- tetragonal AgSrGe3 in I4mm, (100) surface plane, thickness t = 6.8 Å: r2SCAN (remark: doubtful) mean density of states in a window of roughly ±0.2 eV centred on EF 0.385 states/eV per atom
- Li6PO5Br in F-43m, neutral O interstitial, 52-atom cell: HSE06 calculated largest Eg near the Fermi energy 5.066 eV, calculated gap between the highest occupied and lowest unoccupied levels 1.976 eV, total spin moment ms of the cell 2 μB, largest atomic spin magnetic moment 1.371 μB
- TaWMoSi6 in I4mm, (110) surface, 4.5 Å film: HSE06 calculated E_gap 0.00 eV
- rhombohedral Ni3Co in R-3m, (11-20) surface plane, thickness t = 6.1 Å: HSE06 (remark: doubtful: it includes the strain energy of another functional's geometry) E_surf 1.61 J m-2
- VIrAl2 in Fm-3m: PBEsol lowest optical phonon frequency at Γ (imaginary shown as negative) 169.0 1/cm
- tetragonal PbLaO in P4/nmm: r2SCAN calculated E_gap 0.00 eV
- monoclinic AgLa2F8 in C2/m, (010) surface plane, thickness t = 5.6 Å: HSE06 (remark: doubtful: it includes the strain energy of another functional's geometry) E_surf 0.38 J m-2
- rhombohedral InCdPSe in R3m: LDA (remark: doubtful: the gap is so narrow that the bands may be inverted) electron band mass 0.03 m_e